Crystal	Space group	System	Method	Remark	E_bind (> 0 attractive, < 0 repulsive) [eV]
Ru	No. 194	Al-Cl complex (substitutional Al and off-center substitutional Cl on two Ru sites), 96-site supercell, pair separation 3.08 Å, lattice-site separation 2.65 Å, no common host neighbors, Cl coordinated by 3 Ru	PBEsol on rescaled r2SCAN geometries	the same calculation in r2SCAN missed its lab check on indium's pairs in Cu and Ag; may include binding to the vacancy beside Cl; the interaction reaches far, so further shells and periodic images may matter	0.273